Computed values

| Formula | System | Method | Remark | ⁷¹Ga quadrupole coupling constant (C_Q) [MHz] | Asymmetry parameter of the nuclear quadrupole interaction |
|---|---|---|---|---|---|
| melt-quenched amorphous InGaZnO4 (quench rate 270 K/ps) | Ga atom (neighbours O at 1.86, 1.89, 1.89 and 1.92 Å; H at 1.80 Å; nearest metal Zn at 2.97 Å; 1.8 Å from the defect) at interstitial H (charge -1; as H on metal; nearest metals Ga at 1.8 Å, Zn at 1.8 Å, Zn at 2.0 Å, Ga at 2.7 Å and In at 3.5 Å) | LAK on r²SCAN geometries | such values missed their lab check; a learned potential made the glass; usually not the lowest form at this charge | 7.7 | 0.49 |